Computed values

- LaMn2Si2N (Cmmm): r2SCAN net spin moment 0.00 Bohr magnetons per atom
- BaAu₂Ge (P6₃/mmc): r2SCAN crystallographic density Dx 9.665 g/cm3, ⟨dNN⟩ 2.911 angstrom, length of lattice vector a 4.604 angstrom, cell length c 11.30 angstrom, average of the 6 shortest interatomic distances from the Au site 2.848 angstrom
- Co₂Ag₃Al₂ (C2/m): PBEsol atomic volume 14.0 Å3/atom
- La2AgAuSn4 (Amm2): PET-OMat-S (machine-learned potential) (remark: without LO-TO splitting) ω_max(Γ) 140 cm-1
- LaSH (P6̄m2), at 3 GPa: r2SCAN harmonic average of the effective mass of holes over crystal directions 0.452 mₑ
- In2B3N5 (I-4m2), at 2 GPa: LAK atomic volume 9.2 Å3/atom
- NaSnTe₂ (I4/mcm): SevenNet-l3i5 (machine-learned potential) (remark: without LO-TO splitting) ω_max(Γ) 135 cm-1
- Co2ZnSn4 (R-3m): HSE06 (remark: doubtful: it includes the strain energy of another functional's geometry) formation energy per atom 0.10 eV atom⁻¹
- MnTiVO₄ (Cm): PBEsol net spin moment 0.38 Bohr magnetons per atom
- HfO₂ (Pmn2₁), +1.12% shear strain between [100] and [010]: HSE06+BSE lowest direct exciton binding energy 0.621 eV, real part of the complex refractive index at 589 nm with excitonic effects 2.235; vs experiment: unstrained HfO2 (phase not stated): refractive index 1.95 (infrared)
- Hf₂VSe₃Te₃ (P3m1): rev-vdW-DF2 net spin moment 0.13 Bohr magnetons per atom
- Sr₂TaO₄ (I4/mmm): PBEsol compression modulus 143 GPa
- CuAgCdGeSe₂Te₂ (P1): r2SCAN (remark: doubtful: the gap is so narrow that the bands may be crossed or inverted) calculated minimum direct band gap 0.134 eV
- C₄H₂₀Al₄Cl₂P₂O₆ (P1̄): LDA conduction-band effective mass 1.56 mₑ
- Cs2Te3 (Cmc21), +1% uniaxial strain along [100]: SCAN calculated bandgap 0.72 eV
- bromoform (CHBr₃) (P6₃), at 4 GPa: HSE06+D3 length of lattice vector a 5.966 angstrom, cell length c 6.398 angstrom, crystallographic density Dx 4.256 g/cm3, ⟨dNN⟩ 1.577 angstrom, minimum first-shell coordination distance d_min of C 1.082 angstrom, distance from C to its farthest first-shell neighbor 1.082 angstrom
- InAl₆BN₈ (P3m1): PET-OMat-S (machine-learned potential) formation energy per atom -1.05 eV atom⁻¹
- GeTiS₂Te₂ (P3̄m1): r2SCAN+rVV10 crystallographic density Dx 5.241 g/cm3, ⟨dNN⟩ 2.600 angstrom, length of lattice vector a 3.565 angstrom, cell length c 12.66 angstrom, average of the 6 shortest interatomic distances from the Ti site 2.738 angstrom
- CoPSe (P2₁/c): HSEsol calculated minimum direct band gap 1.478 eV
- AgScSeS (R3m): PBEsol harmonic average of the effective mass of holes over crystal directions 0.264 mₑ
- Lu2IrCo (P4/mmm), at 10 GPa: MS-PBEl atomic volume 17.0 Å3/atom
- Eu₂BiSb₂ (Immm), at 0.5 GPa: PBEsol D(E) averaged from about 0.2 eV below to about 0.2 eV above EF 1.947 states/eV per atom, spin polarisation near the Fermi level 82.33 %, max. atomic spin moment ms 6.519 μ_B
- SrBaAs (I4/mmm): optB88-vdW D(E) averaged from about 0.2 eV below to about 0.2 eV above EF 0.433 states/eV per atom
- U₂OsC₂ (I4/mmm), +2.4% biaxial strain in the (001) plane: r2SCAN D(E) averaged from about 0.2 eV below to about 0.2 eV above EF 0.936 states/eV per atom, max. atomic spin moment ms 0.918 μ_B